Calculated properties

* TaAsO5, (100) film, about 10 Å thick (on the ordered crystal's own axes): HSE06 calculated energy band gap 3.9 eV
* ScInAl (11-20) (P-6m2, no. 187), slab thickness = 9.3 Å: HSE06 calculated energy band gap 0.0 eV
* rhombohedral Sb: PBEsol calculated energy band gap 0.0 eV [experiment: Sb (amorphous): band gap 0.1 eV]
* K4ZnSb2 (10-10) (R-3m, no. 166), slab thickness = 5.1 Å: HISS+SOC calculated energy band gap 0.7 eV
* Pt3Zn2, slab cut parallel to the (0001) plane, ~11 Å thick ({111} of the parent cubic lattice), outermost Pt replaced by Ir: sX-LDA calculated energy band gap 0.0 eV
* ZnSnF6 (R-3, no. 148): PBEsol calculated energy band gap 3.8 eV
* Ru2CoAl2 (001) (I4/mmm, no. 139), slab thickness = 21.1 Å: LDA calculated energy band gap 0.0 eV
* BaCaAs2 (11-20) (P-6m2, no. 187), slab thickness = 11.8 Å: GAM calculated energy band gap 0.0 eV
* PbCd2SeTe2 (010) (Cm, no. 8), slab thickness = 6.8 Å: HSE06 calculated energy band gap 1.9 eV
* Te3P4 (C2/m, no. 12): HSE06+D3(BJ) calculated energy band gap 0.0 eV
* MgSn2Sb2 (110) (Cmc2_1, no. 36), slab thickness = 9.1 Å: PBEsol calculated energy band gap 0.0 eV
* RbBrF6 (11-20) (R-3m, no. 166), slab thickness = 7.8 Å: LDA calculated energy band gap 4.1 eV
* HfTi2Sb (010) (Cmcm, no. 63), slab thickness = 10.0 Å: HSE06 calculated energy band gap 0.0 eV
* Ba2LaAg6, (10-10) film, about 7 Å thick ({11-20} on the underlying hexagonal axes), with Cd for the outermost Ag: HSE06 calculated energy band gap 0.0 eV
* Cs2Rb2Ag3AuS2Se2 (P1, no. 1): HSE06 (remark: doubtful: the cells may differ in a second way, such as a distortion that only some of them made, so their differences needn't come from the stated change) calculated energy band gap 2.7 eV
* RuIr8 (I4/mmm), (110) surface, 17.2 Å film: HSE06 calculated energy band gap 0.0 eV